First-principles data

Within r2SCAN, without spin-orbit coupling, over all directions, ordered In0.5Al1.5O3 in Pna2_1 is found to have a mean electron effective mass of 0.38 m_e.
Ag2BeGeS4 in I-4 was studied in r2SCAN, without spin-orbit coupling, over all directions, where its mean electron effective mass equals 0.26 m_e.
ordered Mg0.25Zn0.75O in Pmn2_1 was studied in r2SCAN, without spin-orbit coupling, over all directions, where its mean electron effective mass equals 0.27 m_e.
Within HSE06 with spin-orbit coupling where it matters, Na2HgSiO4 in I-4 is found to have a mean electron effective mass of 0.48 m_e.
NH4GaSiO4 in Pna2_1 was studied in r2SCAN, without spin-orbit coupling, over all directions, where its mean electron effective mass equals 0.46 m_e.
Cd2Mg4Ba3As6 in I4/mmm (carriers: both) was studied in HSE06 with spin-orbit coupling where it matters, over all directions, where its mean electron effective mass equals 0.35 m_e.
Al2AgNaO4 in P2_1 was studied in r2SCAN+rVV10, without spin-orbit coupling, over all directions, where its mean electron effective mass equals 0.44 m_e.
Within r2SCAN+rVV10, without spin-orbit coupling, over all directions, NbKS2 in P-6m2 is found to have a mean electron effective mass of 0.97 m_e.
Within HSE06 with spin-orbit coupling where it matters, over all directions, zinc oxide in F-43m is found to have a mean electron effective mass of 0.25 m_e. Measurements on ZnO (wurtzite, P63mc) find an electron mass of 0.27 m_e.
Within HSE06 with spin-orbit coupling where it matters, Cd3Cs2Te4 in Ibam (carriers: both) is found to have a mean electron effective mass of 0.20 m_e.
NaGaGeO4 in Pnma (carriers: electrons) was studied in HSE06 with spin-orbit coupling where it matters, where its mean electron effective mass equals 0.34 m_e.
Within HSE06 with spin-orbit coupling where it matters, GaGeSe in P-3m1 is found to have a mean electron effective mass of 0.13 m_e.
Within HSE06 with spin-orbit coupling where it matters, over all directions, AlSi8As in R3m is found to have a mean electron effective mass of 0.36 m_e.
Within HSE06 with spin-orbit coupling where it matters, over all directions, CdPb2S3 in P-3m1 (carriers: both) is found to have a mean electron effective mass of 0.31 m_e.
HgNa2GeS4 in I-42m was studied in r2SCAN, without spin-orbit coupling, over all directions, where its mean electron effective mass equals 0.25 m_e.
ZnB2S4 in I-4 was studied in r2SCAN+rVV10, without spin-orbit coupling, over all directions, where its mean electron effective mass equals 0.57 m_e.
Ga2Zn4As3I5 in Pmm2 was studied in r2SCAN, without spin-orbit coupling, over all directions, where its mean electron effective mass equals 0.16 m_e.
Within r2SCAN, without spin-orbit coupling, over all directions, VTa9O25 in I-4 is found to have a mean electron effective mass of 2.35 m_e.
AlAgTlF7 in Imma was studied in r2SCAN+rVV10, without spin-orbit coupling, over all directions, where its mean electron effective mass equals 0.70 m_e.
Mg4HfN4 in P-43m was studied in r2SCAN, without spin-orbit coupling, over all directions, where its mean electron effective mass equals 0.49 m_e.
Co3Ca2SrN3 in Cmmm (carriers: electrons) was studied in HSE06 with spin-orbit coupling where it matters, over all directions (remark: without spin-orbit coupling), where its mean electron effective mass equals 0.48 m_e.
KLi2YP2 in P-3m1 was studied in HSE06 with spin-orbit coupling where it matters, over all directions, where its mean electron effective mass equals 0.80 m_e.
AlGaGe2Si4Te2 in R-3m was studied in HSE06 with spin-orbit coupling where it matters, over all directions, where its mean electron effective mass equals 0.37 m_e.
TiCd2PbO6 in R3 was studied in r2SCAN, without spin-orbit coupling, over all directions, where its mean electron effective mass equals 0.34 m_e.